## TiPt8 in I4/mmm
RPBE + Boltzmann transport results
remark: the same calculation in r2SCAN missed its lab check
electron mean free path in the a direction at 295 K, as the ρλ product over the electron-phonon resistivity: 5.85 nm
c-axis electron mean free path at 295 K, ρλ/ρ_ph: 5.88 nm
a-axis electron mean free path at 295 K (current-weighted average): 7.36 nm
c-axis electron mean free path at 295 K (current-weighted average): 7.29 nm

## YNi2Ge2 in I4/mmm
r2SCAN + Boltzmann transport results
remark: this method missed its lab check
electron mean free path in the a direction at 295 K, as the ρλ product over the electron-phonon resistivity: 4.24 nm
c-axis electron mean free path at 295 K, ρλ/ρ_ph: 6.21 nm
a-axis electron mean free path at 295 K (current-weighted average): 5.69 nm
c-axis electron mean free path at 295 K (current-weighted average): 7.08 nm

## Al3Ir in P63/mmc
r2SCAN + Boltzmann transport results
remark: this method missed its lab check; the lattice has imaginary phonons at 295 K in one or more functionals
electron mean free path in the a direction at 295 K, as the ρλ product over the electron-phonon resistivity: 14.6 nm
c-axis electron mean free path at 295 K, ρλ/ρ_ph: 6.27 nm
a-axis electron mean free path at 295 K (current-weighted average): 23.8 nm
c-axis electron mean free path at 295 K (current-weighted average): 14.0 nm

## Ni2ZrAl in Fm-3m
RPBE + Boltzmann transport results
remark: the same calculation in r2SCAN missed its lab check; the lattice has imaginary phonons at 295 K in one or more functionals; the mean free path is too short for Boltzmann transport to be reliable
electron mean free path at 295 K, ρλ/ρ_ph: 1.64 nm
electronic mean free path at 295 K, weighted by contribution to the current: 2.01 nm

## CaCu5-type SrCu5
PBEsol + Boltzmann transport results
remark: the same calculation in r2SCAN missed its lab check
electron mean free path in the a direction at 295 K, as the ρλ product over the electron-phonon resistivity: 9.62 nm
c-axis electron mean free path at 295 K, ρλ/ρ_ph: 9.81 nm
a-axis electron mean free path at 295 K (current-weighted average): 11.5 nm
c-axis electron mean free path at 295 K (current-weighted average): 10.6 nm

## hexagonal molybdenum phosphide
r2SCAN + spin-orbit coupling + Boltzmann transport results
remark: the same calculation in r2SCAN missed its lab check
electron mean free path in the a direction at 295 K, as the ρλ product over the electron-phonon resistivity: 10.5 nm
c-axis electron mean free path at 295 K, ρλ/ρ_ph: 10.1 nm
a-axis electron mean free path at 295 K (current-weighted average): 10.8 nm
c-axis electron mean free path at 295 K (current-weighted average): 10.8 nm

## Au2InGa2 in P63/mmc
PBEsol + Boltzmann transport results
remark: the same calculation in r2SCAN missed its lab check
electron mean free path in the a direction at 295 K, as the ρλ product over the electron-phonon resistivity: 10.1 nm
c-axis electron mean free path at 295 K, ρλ/ρ_ph: 7.94 nm
a-axis electron mean free path at 295 K (current-weighted average): 10.9 nm
c-axis electron mean free path at 295 K (current-weighted average): 9.50 nm

## NiAs-type nickel bismuthide
r2SCAN + Boltzmann transport results
remark: this method missed its lab check
electron mean free path in the a direction at 295 K, as the ρλ product over the electron-phonon resistivity: 9.11 nm
c-axis electron mean free path at 295 K, ρλ/ρ_ph: 8.40 nm
a-axis electron mean free path at 295 K (current-weighted average): 10.1 nm
c-axis electron mean free path at 295 K (current-weighted average): 10.1 nm

## Pd2Si in P-62m
PBEsol + Boltzmann transport results
remark: the same calculation in r2SCAN missed its lab check
electron mean free path in the a direction at 295 K, as the ρλ product over the electron-phonon resistivity: 10.0 nm
c-axis electron mean free path at 295 K, ρλ/ρ_ph: 8.69 nm
a-axis electron mean free path at 295 K (current-weighted average): 10.4 nm
c-axis electron mean free path at 295 K (current-weighted average): 9.44 nm

## Heusler ScCu2In in Fm-3m
r2SCAN + Boltzmann transport results
remark: this method missed its lab check
electron mean free path at 295 K, ρλ/ρ_ph: 9.64 nm
electronic mean free path at 295 K, weighted by contribution to the current: 10.4 nm

## Zr4Al3 in P6/mmm
r2SCAN + spin-orbit coupling + Boltzmann transport results
remark: the same calculation in r2SCAN missed its lab check
electron mean free path in the a direction at 295 K, as the ρλ product over the electron-phonon resistivity: 7.31 nm
c-axis electron mean free path at 295 K, ρλ/ρ_ph: 8.18 nm
a-axis electron mean free path at 295 K (current-weighted average): 8.33 nm
c-axis electron mean free path at 295 K (current-weighted average): 8.69 nm

## LuGe2 in Cmcm
PBEsol + Boltzmann transport results
remark: the same calculation in r2SCAN missed its lab check
electron mean free path in the a direction at 295 K, as the ρλ product over the electron-phonon resistivity: 6.84 nm
phonon-limited electron mean free path at 295 K along the b axis, calculated as ρλ divided by the phonon-limited resistivity: 6.66 nm
c-axis electron mean free path at 295 K, ρλ/ρ_ph: 7.14 nm
a-axis electron mean free path at 295 K (current-weighted average): 7.31 nm
current-weighted electron mean free path along the b axis at 295 K: 7.14 nm
c-axis electron mean free path at 295 K (current-weighted average): 7.50 nm

## Heusler LiIrGa2
PBEsol + Boltzmann transport results
remark: the same calculation in r2SCAN missed its lab check
electron mean free path at 295 K, ρλ/ρ_ph: 4.84 nm
electronic mean free path at 295 K, weighted by contribution to the current: 5.40 nm

## LiRuGa2 in Fm-3m
RPBE + Boltzmann transport results
remark: the same calculation in r2SCAN missed its lab check
electron mean free path at 295 K, ρλ/ρ_ph: 4.31 nm
electronic mean free path at 295 K, weighted by contribution to the current: 4.68 nm

## α′-Ag3In
r2SCAN + Boltzmann transport results
remark: this method missed its lab check
electron mean free path at 295 K, ρλ/ρ_ph: 16.1 nm
electronic mean free path at 295 K, weighted by contribution to the current: 17.1 nm

## auricupride (Cu3Au)
RPBE + Boltzmann transport results
remark: the same calculation in r2SCAN missed its lab check
electron mean free path at 295 K, ρλ/ρ_ph: 28.1 nm
electronic mean free path at 295 K, weighted by contribution to the current: 29.6 nm

## FeB-type hafnium monosilicide
r2SCAN + spin-orbit coupling + Boltzmann transport results
remark: the same calculation in r2SCAN missed its lab check
electron mean free path in the a direction at 295 K, as the ρλ product over the electron-phonon resistivity: 16.4 nm
phonon-limited electron mean free path at 295 K along the b axis, calculated as ρλ divided by the phonon-limited resistivity: 16.3 nm
c-axis electron mean free path at 295 K, ρλ/ρ_ph: 16.9 nm
a-axis electron mean free path at 295 K (current-weighted average): 17.5 nm
current-weighted electron mean free path along the b axis at 295 K: 17.5 nm
c-axis electron mean free path at 295 K (current-weighted average): 18.0 nm

## PtAg3 in Pm-3m
RPBE + Boltzmann transport results
remark: the same calculation in r2SCAN missed its lab check
electron mean free path at 295 K, ρλ/ρ_ph: 35.5 nm
electronic mean free path at 295 K, weighted by contribution to the current: 38.1 nm

## 4H-silver in P63/mmc
r2SCAN + Boltzmann transport results
electron mean free path in the a direction at 295 K, as the ρλ product over the electron-phonon resistivity: 43.8 nm
c-axis electron mean free path at 295 K, ρλ/ρ_ph: 47.3 nm
a-axis electron mean free path at 295 K (current-weighted average): 45.7 nm
c-axis electron mean free path at 295 K (current-weighted average): 48.2 nm

## MgAlSi in Pnma
r2SCAN + Boltzmann transport results
remark: this method missed its lab check
electron mean free path in the a direction at 295 K, as the ρλ product over the electron-phonon resistivity: 10.8 nm
phonon-limited electron mean free path at 295 K along the b axis, calculated as ρλ divided by the phonon-limited resistivity: 12.4 nm
c-axis electron mean free path at 295 K, ρλ/ρ_ph: 12.2 nm
a-axis electron mean free path at 295 K (current-weighted average): 11.9 nm
current-weighted electron mean free path along the b axis at 295 K: 13.2 nm
c-axis electron mean free path at 295 K (current-weighted average): 13.4 nm

## fluorite-type cobalt disilicide in Fm-3m
RPBE + Boltzmann transport results
remark: the same calculation in r2SCAN missed its lab check
electron mean free path at 295 K, ρλ/ρ_ph: 9.04 nm
electronic mean free path at 295 K, weighted by contribution to the current: 9.61 nm

## YRu2Si2 in I4/mmm
PBEsol + Boltzmann transport results
remark: the same calculation in r2SCAN missed its lab check
electron mean free path in the a direction at 295 K, as the ρλ product over the electron-phonon resistivity: 8.22 nm
c-axis electron mean free path at 295 K, ρλ/ρ_ph: 8.67 nm
a-axis electron mean free path at 295 K (current-weighted average): 8.79 nm
c-axis electron mean free path at 295 K (current-weighted average): 9.16 nm

## YPd in Cmcm
r2SCAN + Boltzmann transport results
remark: this method missed its lab check
electron mean free path in the a direction at 295 K, as the ρλ product over the electron-phonon resistivity: 8.02 nm
phonon-limited electron mean free path at 295 K along the b axis, calculated as ρλ divided by the phonon-limited resistivity: 8.47 nm
c-axis electron mean free path at 295 K, ρλ/ρ_ph: 8.09 nm
a-axis electron mean free path at 295 K (current-weighted average): 8.90 nm
current-weighted electron mean free path along the b axis at 295 K: 8.85 nm
c-axis electron mean free path at 295 K (current-weighted average): 8.72 nm

## SrNi2Ge in P63/mmc
r2SCAN + spin-orbit coupling + Boltzmann transport results
remark: the same calculation in r2SCAN missed its lab check
electron mean free path in the a direction at 295 K, as the ρλ product over the electron-phonon resistivity: 9.40 nm
c-axis electron mean free path at 295 K, ρλ/ρ_ph: 7.72 nm
a-axis electron mean free path at 295 K (current-weighted average): 9.64 nm
c-axis electron mean free path at 295 K (current-weighted average): 9.96 nm

## ScRu3C in Pm-3m
r2SCAN + Boltzmann transport results
remark: this method missed its lab check
electron mean free path at 295 K, ρλ/ρ_ph: 10.1 nm
electronic mean free path at 295 K, weighted by contribution to the current: 12.3 nm

## LuNi2Ge2 in I4/mmm
PBEsol + Boltzmann transport results
remark: the same calculation in r2SCAN missed its lab check
electron mean free path in the a direction at 295 K, as the ρλ product over the electron-phonon resistivity: 3.98 nm
c-axis electron mean free path at 295 K, ρλ/ρ_ph: 5.25 nm
a-axis electron mean free path at 295 K (current-weighted average): 5.10 nm
c-axis electron mean free path at 295 K (current-weighted average): 5.97 nm

## ε-dititanium nitride in P42/mnm
PBEsol + Boltzmann transport results
remark: the same calculation in r2SCAN missed its lab check
electron mean free path in the a direction at 295 K, as the ρλ product over the electron-phonon resistivity: 6.16 nm
c-axis electron mean free path at 295 K, ρλ/ρ_ph: 6.32 nm
a-axis electron mean free path at 295 K (current-weighted average): 6.57 nm
c-axis electron mean free path at 295 K (current-weighted average): 6.72 nm

## ordered Mg0.5Zn0.5Ag in Fm-3m
r2SCAN + Boltzmann transport results
remark: this method missed its lab check
electron mean free path at 295 K, ρλ/ρ_ph: 18.7 nm
electronic mean free path at 295 K, weighted by contribution to the current: 19.6 nm

## Y2Rh3Ge in R-3m
PBEsol + Boltzmann transport results
remark: the same calculation in r2SCAN missed its lab check
electron mean free path in the a direction at 295 K, as the ρλ product over the electron-phonon resistivity: 5.01 nm
c-axis electron mean free path at 295 K, ρλ/ρ_ph: 5.00 nm
a-axis electron mean free path at 295 K (current-weighted average): 5.91 nm
c-axis electron mean free path at 295 K (current-weighted average): 5.40 nm

## LiAg2Al in Fm-3m
PBEsol + Boltzmann transport results
remark: the same calculation in r2SCAN missed its lab check
electron mean free path at 295 K, ρλ/ρ_ph: 18.8 nm
electronic mean free path at 295 K, weighted by contribution to the current: 19.7 nm

## Al8Mo3 in C2/m
r2SCAN + spin-orbit coupling + Boltzmann transport results
remark: the same calculation in r2SCAN missed its lab check; it has a gap in HSE06, so may be no metal
mean free path λ = ρλ/ρ_ph at 295 K, xx component along a: 21.7 nm
electron mean free path at 295 K, as ρλ over the phonon-limited resistivity, yy, along b: 18.0 nm
λ_zz at 295 K from ρλ/ρ_ph: 24.8 nm
⟨λ⟩_xx at 295 K, current-weighted, along the a axis: 33.3 nm
electron MFP weighted by current contribution, yy component along b, T = 295 K: 29.9 nm
current-weighted mean free path λ_zz at 295 K: 37.5 nm

## CuAuSn in I4/mmm
r2SCAN + spin-orbit coupling + Boltzmann transport results
remark: the same calculation in r2SCAN missed its lab check
electron mean free path in the a direction at 295 K, as the ρλ product over the electron-phonon resistivity: 9.52 nm
c-axis electron mean free path at 295 K, ρλ/ρ_ph: 9.29 nm
a-axis electron mean free path at 295 K (current-weighted average): 10.3 nm
c-axis electron mean free path at 295 K (current-weighted average): 9.77 nm